compound & space group & functional & result \\
\hline
Ru$_{2}$SiB$_{2}$ & I4/mmm & r²SCAN & mean Bader charge (Ru) -0.39 e; mean Bader charge (Si) 0.69 e; mean Bader charge (B) 0.05 e \\
Fe$_{2}$IrSi (iron iridium silicide) & Immm & r²SCAN & mean Bader charge (Fe) 0.33 e; mean Bader charge (Ir) -1.33 e; mean Bader charge (Si) 0.66 e \\
GdTa$_{6}$Cl$_{18}$ (gadolinium tantalum chloride) & R$\bar{3}$ & r2SCAN+rVV10 & mean Bader charge (Gd) 2.11 e; mean Bader charge (Ta) 1.51 e; mean Bader charge (Cl) -0.62 e \\
CaCoF$_{4}$ (calcium cobalt fluoride) & I4/mcm & r2SCAN+U & mean Bader charge (Ca) 1.69 e; mean Bader charge (Co) 1.56 e; mean Bader charge (F) -0.81 e \\
Ra$_{2}$PoSe$_{2}$ & I4/mmm & r2SCAN+rVV10 & mean Bader charge (Ra) 1.46 e; mean Bader charge (Po) -0.47 e; mean Bader charge (Se) -1.23 e \\
Y$_{5}$Sb$_{2}$Te$_{2}$ & Cmce & r2SCAN+rVV10 & mean Bader charge (Y) 1.46 e; mean Bader charge (Sb) -1.94 e; mean Bader charge (Te) -1.71 e \\
intermetallic YMg$_{6}$Ni$_{6}$ & Immm & r²SCAN & mean Bader charge (Y) 1.44 e; mean Bader charge (Mg) 1.43 e; mean Bader charge (Ni) -1.67 e \\
intermetallic Ba$_{4}$SrCa$_{8}$ & R$\bar{3}$m & r²SCAN & mean Bader charge (Ba) 0.53 e; mean Bader charge (Sr) 0.88 e; mean Bader charge (Ca) -0.36 e \\
MgRu$_{2}$Si$_{2}$ (magnesium ruthenium silicide) & I4/mmm & r²SCAN & mean Bader charge (Mg) 1.64 e; mean Bader charge (Ru) -1.32 e; mean Bader charge (Si) 0.49 e \\
C6H13Cl3CoN2 & P21 & r2SCAN+rVV10 & mean Bader charge (N) -1.07 e; mean Bader charge (H) 0.11 e; mean Bader charge (Co) 1.16 e; mean Bader charge (C) 0.26 e; mean Bader charge (Cl) -0.69 e \\
BiTi$_{4}$S$_{8}$ (bismuth titanium sulfide) & C2 & r²SCAN & mean Bader charge (Bi) 1.51 e; mean Bader charge (Ti) 1.75 e; mean Bader charge (S) -1.06 e \\
C$_{10}$H$_{8}$BrN & P2$_{1}$/c & r2SCAN+rVV10 & mean Bader charge (C) 0.02 e; mean Bader charge (H) 0.15 e; mean Bader charge (N) -1.26 e; mean Bader charge (Br) -0.12 e \\
intermetallic La$_{2}$YFe$_{9}$ & R$\bar{3}$m & r²SCAN & mean Bader charge (La) 0.94 e; mean Bader charge (Y) 1.66 e; mean Bader charge (Fe) -0.39 e \\
Nb3Te5 & P1 & r2SCAN+rVV10 & mean Bader charge (Nb) 1.13 e; mean Bader charge (Te) -0.68 e \\
Ti$_{10}$Sn$_{6}$B (titanium tin boride) & P$\bar{3}$1m & r²SCAN & mean Bader charge (Ti) 1.13 e; mean Bader charge (Sn) -1.54 e; mean Bader charge (B) -2.02 e \\
intermetallic ScPt$_{3}$Zn$_{2}$ & P$\bar{3}$m1 & r²SCAN & mean Bader charge (Sc) 1.69 e; mean Bader charge (Pt) -0.96 e; mean Bader charge (Zn) 0.60 e \\
intermetallic Ta$_{3}$Mo & Immm & r²SCAN & mean Bader charge (Ta) 0.22 e; mean Bader charge (Mo) -0.66 e \\
LuAc2SbO7 & Imma & r²SCAN & mean Bader charge (Lu) 2.23 e; mean Bader charge (Ac) 2.28 e; mean Bader charge (Sb) 3.02 e; mean Bader charge (O) -1.40 e \\
Rb$_{3}$AgMn$_{2}$Br$_{9}$ (rubidium silver manganese bromide) & P$\bar{3}$m1 & r2SCAN+U+rVV10 & mean Bader charge (Rb) 0.88 e; mean Bader charge (Ag) 0.63 e; mean Bader charge (Mn) 1.38 e; mean Bader charge (Br) -0.67 e \\
intermetallic Mg$_{3}$Rh$_{3}$In$_{2}$ & Pmmm & r²SCAN & mean Bader charge (Mg) 1.55 e; mean Bader charge (Rh) -1.48 e; mean Bader charge (In) -0.11 e \\
NaVO$_{2}$F$_{2}$ & P2$_{1}$ & r²SCAN & mean Bader charge (Na) 0.91 e; mean Bader charge (V) 2.38 e; mean Bader charge (O) -0.91 e; mean Bader charge (F) -0.73 e \\
Sc2MgAg6 & C2/m & r²SCAN & mean Bader charge (Sc) 1.57 e; mean Bader charge (Mg) 1.56 e; mean Bader charge (Ag) -0.78 e \\
Tl$_{2}$ScSbTe$_{4}$ & P2/m & r2SCAN+rVV10 & mean Bader charge (Tl) 0.46 e; mean Bader charge (Sc) 1.69 e; mean Bader charge (Sb) 0.69 e; mean Bader charge (Te) -0.82 e \\
LiTl(CO3)2 & R-3 & r²SCAN & mean Bader charge (Li) 0.92 e; mean Bader charge (Tl) 1.75 e; mean Bader charge (C) 2.37 e; mean Bader charge (O) -1.24 e \\